Computed values

formula	symmetry	case	theory	remark	result
amorphous In2O3	-	In atom (bonded to 6 O; 2.58 Å from the defect) at interstitial H (charge -1; as a hydroxyl; nearest metals In at 2.5 Å, In at 2.6 Å, In at 2.7 Å, In at 2.8 Å and In at 2.9 Å)	r2SCAN meta-GGA	such values missed their lab check, which had only other elements; a learned potential made the glass; it may ionize in a larger cell; metals trap two of the electrons, and in HSE06 such forms are almost never as stable as charge +1; includes a lasting rearrangement of the glass	¹¹⁵In NMR quadrupolar coupling parameter C_Q 286 MHz; electric field gradient asymmetry parameter 0.10
aqueous conversion of [Ce(C2H3O2)3(H2O)4] (distorted tricapped trigonal prismatic, doublet, ligand bound by 5 carboxyl O) to [Ce(C2H3O2)3(H2O)5] (capped square antiprismatic, doublet, ligand bound by 4 carboxyl O)	-	balanced by liquid water; ligand, in any protonation state: acetate	LC-ωPBE-D3(BJ)/SMD//B3LYP-D4 with no outer waters	not checked against measurements	Gibbs energy change under standard-state conditions at 25 °C 13.5 kJ/mol
Al(CH3)3 adsorbed on Al-terminated Al3Ti(110) precovered with 17.9 Ti per nm²	-	1.4 nm² cell	rev-vdW-DF2	this method missed its lab check on clean surfaces; the surface itself rearranges; the program warned about an electronic state; an adsorbed state may be short-lived; it may split as it lands	Ead (negative = bound) -3.27 eV
Al₃Ru₂	I4/mmm, No. 139	interstitial C diffusion, rate-limiting transition state for 3D diffusion, C with 1 Ru and 3 Al neighbors	r2SCAN meta-GGA	-	shortest carbon-ruthenium distance 1.82 Å; shortest carbon-aluminum distance 1.88 Å; C offset from the nearest ideal Ru position 1.36 Å; C jump distance 1.54 Å
amorphous phase of Hf₂Si₂O₅N₂	-	reaction Hf-O + NH3 → Hf-NH2 + H-O of one molecule with one Hf-O bond, one representative reaction site, r(Hf–O) = 2.33 Å, first shell of attacked Hf: 5 O + 2 N, of leaving O: 1 Si + 2 Hf, at 87° and 108° from the O–Hf bond	PBE0-D3(BJ) on r2SCAN+rVV10 geometries	barely checked against measurements; a learned potential made the glass; other bonds change too; probably about 0.2 eV too low, to judge by coupled cluster on molecules; the search is unsure in glasses with a metal; the attacked bond doesn't fully break	energy of the activated complex relative to the free gas and the bare glass 1.50 eV
single cobalt adatom on aluminum (111) subjected to 3% in-plane biaxial compression	-	-	DFT (PBEsol)	not checked against measurements; the adatom is metastable, as it's lower once it enters or rearranges the surface; functionals disagree on its spin	lowest-barrier direction's hop activation energy 0.206 eV
the reaction (CH3)2NNH2* → CH3N(CH2)NH2* + H* on Rh(111) precovered with 2.5 Me-amd per nm²	-	1.57 nm² cell, Me-amd: N,N'-dimethylacetamidinate	harmonic transition-state theory on rev-vdW-DF2	this method missed its lab check on clean surfaces' barriers; any barrier to entering the layer is left out; may be too fast, as any rise to the separated fragments isn't counted	log10 of the reactive uptake coefficient at 300 °C, excluding site blocking by the layer -1.4
diamond cubic Si	Fd-3m	Ge on Si's site next to In on Si's site, net spin 1 μB at charge 0 and 0 μB at charge -1	DD-r2SCAN	such values missed their lab check	effective mode energy in charge state 0, one-dimensional 0/-1 configuration coordinate 21 meV; energy released on relaxing charge state -1 from the equilibrium geometry of charge state 0 to its own 0.12 eV; Huang–Rhys S of the final charge state -1 after a vertical transition at the geometry of charge state 0 4.3; effective mode energy in charge state -1, one-dimensional 0/-1 configuration coordinate 28 meV; free-to-bound emission linewidth at 0 K (electron capture in charge state 0) 0.15 eV